First-principles data

| Compound | Symmetry | System | Functional | Remark | Specific surface energy [J/m²] |
|---|---|---|---|---|---|
| WTiSiC3 | P3m1 | (11-20) surface, 9.5 Å film | HSE06 hybrid DFT | doubtful: it includes the strain energy of another functional's geometry | 1.95 |
| In2GaAsSb2 | I-4m2 | (100) surface, 11.0 Å film | MACE-MPA-0 (machine-learned potential) | - | 0.44 |
| trigonal lanthanum lutetium oxide LaLuO3(11-20) | P3m1 | 3.7 Å film | AM05 | doubtful: it includes the strain energy of another functional's geometry | 1.02 |
| rhombohedral CaSrNI(11-20) | R-3m | 5.8 Å film | PET-OMat-S+D3(BJ) (machine-learned potential) | - | 0.78 |
| HfTaSi | P4/nmm | (100) surface, 9.5 Å film | HISS | doubtful: it includes the strain energy of another functional's geometry | 2.82 |
| Pd5Cu4 | I4/mmm | (110) surface, 17.0 Å film | r2SCAN meta-GGA | - | 1.67 |
| tetragonal zirconium platinum germanide ZrPt7Ge2(100) | I4/mmm | 4.0 Å film | DFT (PBEsol) | - | 2.00 |
| orthorhombic cadmium mercury sulfide CdHg2S3(010) | Imm2 | 12.4 Å film | vdW-DF3-opt2 | doubtful: it includes the strain energy of another functional's geometry | 0.35 |
| IrAg2CuAl4 | P3m1 | (11-20) surface, 10.5 Å film | DFT-LDA | doubtful: it includes the strain energy of another functional's geometry | 1.55 |
| hexagonal CaPt2 intermetallic | P63/mmc | (10-10) surface plane, 13.9 Å film | r2SCAN+SOC | doubtful: it includes the strain energy of another functional's geometry | 1.37 |
| tetragonal TiNaK2OF5(100) | I4mm | 5.9 Å film | HSE06 hybrid DFT | - | 0.38 |
| orthorhombic Ag5Cu intermetallic | Amm2 | (010) surface plane, 8.4 Å film | HSE06 hybrid DFT | doubtful: it includes the strain energy of another functional's geometry | 0.92 |
| rhombohedral In2TeSe(11-20) | R-3m | 6.4 Å film | WC | doubtful: it includes the strain energy of another functional's geometry | 0.40 |
| tetragonal TiGa intermetallic | I41/amd | (001) surface plane, 4.8 Å film | DFT-LDA | doubtful: it includes the strain energy of another functional's geometry | 1.62 |
| tetragonal Ta4Ir intermetallic | I4/m | (110) surface plane, 10.1 Å film | vdW-DF2 | doubtful: it includes the strain energy of another functional's geometry | 3.05 |
| orthorhombic titanium niobium vanadium oxide Ti2NbVO8(100) | Imm2 | 9.8 Å film | MS-B86bl | doubtful: it includes the strain energy of another functional's geometry | 0.68 |
| tetragonal FeNiZn2 intermetallic | P4/mmm | (110) surface plane, 5.5 Å film | DFT-LDA | doubtful: it includes the strain energy of another functional's geometry | 2.56 |
| Mg5Zn | P4/mmm | (110) surface, 4.5 Å film | r2SCAN-L | doubtful: it includes the strain energy of another functional's geometry | 0.76 |
| α-AlNaH4(101) | - | 9.0 Å film | r2SCAN meta-GGA | - | 0.24 |
| Li2UN2 | P-3m1 | (11-20) surface, 8.6 Å film | r2SCAN meta-GGA | doubtful: it includes the strain energy of another functional's geometry | 1.15 |
| orthorhombic barium zinc oxide BaZnO2(100) | Pnma | 6.0 Å film | HSE06 hybrid DFT | - | 0.78 |
| Nb5Cr4Fe | P4/mmm | (110) surface, 6.5 Å film | DFT (PBEsol) | - | 2.84 |
| orthorhombic Zr5In intermetallic | Cmmm | (010) surface plane, 6.8 Å film | HSE06 hybrid DFT | doubtful: it includes the strain energy of another functional's geometry | 1.88 |
| tetragonal HgK2GeSe4(100) | I-42m | 15.9 Å film | PET-OMat-S+D3(BJ) (machine-learned potential) | - | 0.35 |
| Cd4ZnSe2Te3 | R3m | (11-20) surface, 4.4 Å film | AM05 | doubtful: it includes the strain energy of another functional's geometry | 0.21 |
| Cs2AgAuTe2 | P-6m2 | (11-20) surface, 9.5 Å film | DFT-LDA | doubtful: it includes the strain energy of another functional's geometry | 0.31 |
| tetragonal Zn4CdSe4Te(100) | I-4m2 | 4.1 Å film | PET-OMAD-S (machine-learned potential) | - | 0.30 |
| monoclinic Pd6CuGa5 intermetallic | P2/m | (001) surface plane, 6.1 Å film | PET-MAD-S 1.6 (machine-learned potential) | - | 1.25 |
| Y2Sc3 | I4/mmm | (110) surface, 7.1 Å film | HSE06 hybrid DFT | doubtful: it includes the strain energy of another functional's geometry | 1.06 |
| tetragonal calcium cobalt silicide CaCoSi(100) | P4/nmm | 9.7 Å film | r2SCAN+rVV10 | - | 1.56 |
| tetragonal Ti3Fe4Ga intermetallic | P4/mmm | (110) surface plane, 10.3 Å film | MACE-MPA-0 (machine-learned potential) | - | 2.12 |
| orthorhombic HfNb11 intermetallic | Cmmm | (010) surface plane, 20.9 Å film | DFT (PBEsol) | - | 2.33 |